Calculated properties

crystal & space group & case & theory & remark & result \\
\hline
substitutional Br on one Si site 1.5 Å below the Si-terminated IrSi(011) surface & - & b < a < c setting & r²SCAN+rVV10 on rescaled rev-vdW-DF2 geometries & the same calculation in rev-vdW-DF2 missed its lab check on pure metals; metastable, as the impurity lies over 1 eV lower away from the site & substitution energy (Br taken from gaseous HBr minus ½ H2, Si returned to solid Si) 4.22 eV \\
w-Al0.75Sc0.25N:(Zn,O) with Zn substituting 2.08% of cations and O substituting 2.08% of anions & - & fully relaxed, single Al35Sc12ZnN47O SQS & HSE06 on r²SCAN+rVV10 geometries & this method missed its lab check & computed band gap (counting any defect levels) 4.7 eV \\
hexagonal Ti & P6_3/mmc & oxygen atoms inserted at random interstitial positions, defect-to-lattice-site ratio 6.2:100, frozen ions, orientationally averaged & LDA + Kubo-Greenwood on PBEsol geometries & not checked against measurements; the extrapolation to zero broadening is over 20% unsure & residual resistivity 63.1 μΩ cm; residual resistivity per defect concentration 10 μΩ cm per % of sites \\
gas-phase dissociative electron attachment e⁻ + GeMe3(tBu) → GeMe3⁻ + tBu & - & - & B2GP-PLYP-D3(BJ)//ωB97X-D3(BJ) & not checked against measurements & thermochemical threshold energy at 0 K 1.95 eV \\
TiO2 in its rutile form & - & I-4 structure, constrained to the SnO2 lattice in the (001) film plane & HSE06 on r²SCAN+rVV10 geometries & not checked against measurements & computed band gap 3.6 eV \\
elementary step AlH(CH3)F* → AlH(CH3)* + F* at the Al/Rh-terminated (110) surface of RhAl & - & - & harmonic transition-state theory on rev-vdW-DF2 & this method missed its lab check on barriers; the saddle has no imaginary mode on a rigid slab & log10 of the forward rate constant in s⁻¹ (200 °C) 2.8; log10 of the forward rate constant in s⁻¹ (300 °C) 4.6; log10 of the forward rate constant in s⁻¹ (400 °C) 5.9; log10 of the reaction probability per collision from the gas (300 °C) 0.0 \\
gaseous NHCl & - & name: chlorohydridonitrogen & ωB97X-D3(BJ) & - & N-H distance 1.028 Å; N-Cl distance 1.664 Å; Cl-N-H angle 103 degrees \\
hexagonal GaN & - & cobalt atom occupying a gallium lattice site (CoGa), charge -1, spin 3/2, about C3v symmetry, nucleus: Co with 4 N at 2.02 to 2.03 Å, part of the defect and with the most spin & HSE06 & not checked against measurements & quadrupole coupling eQVzz/h of ⁵⁹Co -3.12 MHz; field-gradient asymmetry η 0.00 \\